formula & space group & case & method & remark & result \\
\hline
hexagonal hafnium (Hf) & P6_3/mmc, No. 194 & γ-line for a rigid shift of 1/3[1-100] on the (0001) plane, ε_∥ = +2% (biaxial, in-plane, tension positive) & LDA on r²SCAN geometries & not checked against measurements & γ_usf with in-plane atomic positions held fixed and relaxation along the plane normal 451 mJ/m²; generalised stacking fault energy at complete slip, with relaxation restricted to the normal direction 358 mJ/m² \\
amorphous WO3 with 4.1 OH per nm² (a model of tungsten's native oxide) & - & reaction Ru(dmpd)2 → C14H21Ru* + H* (by C-H scission; Ru(dmpd)2 = bis(2,4-dimethylpentadienyl)ruthenium), 1.46 nm² cell, gas at 10 Pa & transition-state theory on rev-vdW-DF2//r²SCAN+rVV10 & this method missed its lab check on sticking probabilities; a higher saddle may lie on the way; a structure isn't fully relaxed; an unconfirmed saddle; an upper limit; one patch of a glass that a learned potential made; the product can fall back, so it assumes a further step that takes 1 s; with estimated vibrations & log10(r_net / s⁻¹) per site at 150 °C, competing reactions neglected -21.2; log10(r_net / s⁻¹) per site at 250 °C, competing reactions neglected -19.8; log10(r_net / s⁻¹) per site at 350 °C, competing reactions neglected -18.9; log10(r_net / s⁻¹) per site at 450 °C, competing reactions neglected -18.2 \\
cubic boron nitride (BN) & F-43m, No. 216 & F_{i} defect, charge state +1, free-carrier scattering neglected, defect concentration 1 × 10²⁰ cm⁻³ & PBEsol (partly with r²SCAN force constants) + T-matrix and Boltzmann transport & the same calculation in r2SCAN missed its lab check on dopants that give free carriers; the defect's scattering is probably a little low; from a small supercell, whose images affect the defect strongly & phonon thermal conductivity at 300 K with mean free paths limited to 20 nm by boundary scattering 59.5 W/m-K; phonon thermal conductivity at 300 K with mean free paths limited to 100 nm by boundary scattering 154 W/m-K; phonon thermal conductivity at 300 K with mean free paths limited to 1000 nm by boundary scattering 300 W/m-K \\
initially bare a-HfO2 after replacement of 5.0 O/nm² with Br (2 Br per O replaced) & - & 1.20 nm² supercell & r²SCAN+rVV10 & a rebuilt layer, which a real surface needn't reach; from a provisional projection; one patch of a glass that a learned potential made & average ICOHP of the Br-Hf bonds for added Br coordinated to 2 Hf -3.03 eV; mean ICOBI per Br–Hf bond, added Br with 2 Hf neighbours 0.51 \\
gaseous Co(NH2NH)(CO)3 & - & - & r²SCAN-D4//ωB97X-D3(BJ) & - & relative energy of the triplet state (singlet taken as zero) 70.3 kJ/mol \\
amorphous In-Ga-Zn oxide (In:Ga:Zn = 4:2:3) & - & O atom (of a hydroxyl; neighbours Ga at 1.93 Å (which has 4 O), In at 2.28 Å (6 O); H at 1.010 Å; 1.01 Å from the defect) at interstitial H (charge +1; as a hydroxyl; nearest metals Ga at 2.4 Å, In at 2.7 Å, Ga at 2.8 Å, In at 2.8 Å and In at 2.8 Å), 1 eV broadening, energy scale calibrated to ZnO's measured peak & r²SCAN with a full core hole & not checked against measurements; a learned potential made the glass & oxygen K-edge photoabsorption cross section at peak 1 of 2 0.76 Mb; O K-edge XANES peak height (absolute cross section, 2nd of 2 peaks) 1.34 Mb \\
unpassivated clean InP(110) surface & - & reaction Bi (adatom) + P (top layer) → Bi (top layer) + P (adatom) (an adatom's exchange into the top layer), 1.47 nm² supercell & transition-state theory on HSE06-D3(BJ)//r²SCAN+rVV10 & not checked against measurements; a lower path may exist & log₁₀ of the first-order rate constant for barrier crossing at 400 °C, in s⁻¹ 1.5; log₁₀ of the first-order rate constant for barrier crossing at 550 °C, in s⁻¹ 3.5; log₁₀ of the first-order rate constant for barrier crossing at 700 °C, in s⁻¹ 4.8 \\
a-InGaZnO (In:Ga:Zn = 2:1:1) & - & H on metal at interstitial H (charge -1) & HSE06 on r²SCAN geometries & such values missed their lab check, which had only other elements; a learned potential made the glass; some sites include a lasting rearrangement of the glass; most sites probably have a lower form & size of the quadrupole coupling C_Q of ²H (mean over the 5 sites where it's bonded to 1 In and 1 Ga) 0.053 MHz; size of the quadrupole coupling C_Q of ²H (mean over the 5 sites where it's bonded to 1 In and 1 Zn) 0.060 MHz \\
adsorbate-free Al (111) facet & - & C atom (bonded to 3 H and N; one of 8 alike) of intact adsorbed Hf(NMe2)4, surface concentration Γ = 0.91 nm⁻² & RPBE ΔSCF on r²SCAN+rVV10 geometries & not checked against measurements; the hole is probably overscreened in this small cell & C 1s core-level shift relative to C bonded to 3 H and N in gas-phase Hf(NMe2)4 (adsorbate-free surface's work function added) -1.17 eV \\
dissociation step Al(CH3CH(CH2)CH3)3Cl(ad) → Al(CH3CH(CH2)CH3)3(ad) + Cl(ad) on the Al/Sc-terminated Al3Sc(111) slab & - & - & RPBE//rev-vdW-DF2 & this method puts whole depositions too far uphill & ΔE_rxn (species adsorbed separately) -0.16 eV \\
indium zinc oxide (amorphous, 1 In per 1 Zn) & - & In atom (bonded to 5 O; 3.23 Å from the defect) at an O vacancy holding two H (charge +2; as one H on metal and a hydroxyl; the missing O was bonded to 2 In and 1 Zn; nearest metals Zn at 1.9 Å, In at 2.0 Å, In at 2.3 Å, In at 3.2 Å and In at 3.4 Å) & LAK on r²SCAN geometries & such values missed their lab check, which had only other elements; a learned potential made the glass; the sign means little, as η is near 1 & ¹¹⁵In quadrupolar coupling constant C_Q 253 MHz \\
gaseous Ta(NtBu)(OH) & - & name: (tert-butylimido)(hydroxo)tantalum & ωB97M-V//ωB97X-D3(BJ) & - & tantalum 5d content of the orbital containing the added electron in the relaxed negative ion 83 %; tantalum 6s content of the orbital containing the added electron in the relaxed negative ion 11 %; root-mean-square orbital radius r_rms of the excess electron (relaxed anion) 1.5 Å \\
the aqueous equilibrium [Sb(OH)3] + C2H4O2 ⇌ [Sb(C2H3O2)(OH)2(H2O)] & - & ligand, in any protonation state: acetate & r²SCAN-D4/SMD//B3LYP-D4 with no outer waters & not checked against measurements, and ωB97M-V/SMD's mean absolute error on binding constants is 8.1 log units & log K_eq at 25 °C -1.4 \\
a-InGaZnO (In:Ga:Zn = 10:1:1) & - & In atom (bonded to 5 O; 3.14 Å from the defect) at an O vacancy holding one H (charge +1; as H on metal; the missing O was bonded to 2 In and 1 Ga; nearest metals Ga at 2.0 Å, In at 2.4 Å, In at 2.7 Å, In at 3.1 Å and In at 3.3 Å) & r²SCAN & not checked against measurements; a learned potential made the glass; without the cell's charged background, about 0.2 eV higher per unit of positive charge; with the core hole its sign may differ & In 1s binding energy shift without final-state effects, relative to the In average in the defect-free film -0.09 eV; initial-state In 1s core-level binding energy shift relative to the same atom in the defect-free structure 0.18 eV \\
CH3NH2(ads) → CH3NH(ads) + H(ads) on the Co(0001) surface & - & - & optB88-vdW//rev-vdW-DF2 & the same calculation in rev-vdW-DF2 missed its lab check & forward activation barrier from the adsorbed reactant 1.19 eV; E_TS relative to the gas-phase reactant 0.09 eV \\
MoO(OH)(ads) → MoO2(ads) + H(ads) on the Mo(111) surface & - & - & r²SCAN+rVV10//rev-vdW-DF2 & the same calculation in rev-vdW-DF2 missed its lab check & forward activation barrier from the adsorbed reactant 0.85 eV \\
a-InGaZnO (In:Ga:Zn = 3:1:2) & - & O atom (bonded to 2 In, 1 Ga and 1 Zn at 1.84 to 2.41 Å), defect-free quenched configuration #4 & HSE06 on r²SCAN geometries & such values missed their lab check; a learned potential made the glass & ¹⁷O quadrupolar coupling constant C_Q 2.12 MHz \\
a-InGaZnO (In:Ga:Zn = 1:3:6) & - & Ga atom (bonded to 4 O; 3.03 Å from the defect) at interstitial H (charge -1; as H on metal; nearest metals Ga at 1.6 Å, In at 2.4 Å, Zn at 2.9 Å, Ga at 2.9 Å and Ga at 3.0 Å) & r²SCAN & such values missed their lab check; a learned potential made the glass; usually not the lowest form at this charge & ⁷¹Ga quadrupole coupling constant (C_Q) -28.0 MHz; quadrupole asymmetry parameter η 0.63 \\
polar orthorhombic (Pca21) ZrO2 with Al on 6.25% of the cation sites and compensating vacancies on 1.56% of the O sites & - & (001) film at -3% biaxial strain, one quasi-random Zr30Al2O63 cell, single domain, axis 1 the long one and 3 along the polarization as counted from fluorite & GGA-PBEsol & not checked against measurements & elastic stiffness coefficient c44 (Voigt notation) 70 GPa; elastic stiffness coefficient c55 (Voigt notation) 74 GPa; elastic stiffness coefficient c66 (Voigt notation) 119 GPa \\
F on O's site in a stack of amorphous SiO2 between Pt(111) electrodes & - & 2.2 Å from the electrode's outer plane at interface 1, at a site bonded to 2 Pt + 1 Si, 9.9×10¹³ per cm² & HSE & one site in one model; includes a wider rearrangement of the stack; run without spin; not checked against measurements & formation energy with E_F at the electrode Fermi level, relative to F2 and O2 molecules -1.58 eV \\
the gas-phase reaction Mo((CH3)3CN)2Cl2 → Mo((CH3)3CN)2Cl + Cl & - & - & r²SCAN+rVV10//PBE0-D3(BJ) & not checked against measurements & ΔH_r(T = 298 K) 422.4 kJ/mol \\
gas-phase reaction RuCp(SiH3)(CO)2 → RuCp(SiH3)(CO) + CO & - & - & r²SCAN-D4//PBE0-D3(BJ) & this method missed its lab check & reaction enthalpy for bond cleavage at 298 K 212.1 kJ/mol \\
N/Ge(100), coverage 9.4 N nm⁻², adsorbed on the clean p(2×2) buckled-dimer reconstruction & - & reaction 1/2 N2(g) → N(surface), 1.28 nm² supercell & rev-vdW-DF2//r²SCAN+rVV10 & r2SCAN+rVV10 missed its lab check on metals; a rebuilt layer, which a real surface needn't reach & mean differential reaction energy over the range from zero to this coverage 0.18 eV; mean differential reaction energy over the coverage step from 6.2 per nm² to this coverage 0.20 eV \\
stack of SiO2 on Si(001) (model 2) & - & interface-1 & TASK & one small model of the interface; the same calculation in HSE06 missed its lab check & VBM difference, Si minus amorphous SiO2 3.48 eV; electron barrier height from the Si CBM to the amorphous SiO2 CBM 4.01 eV \\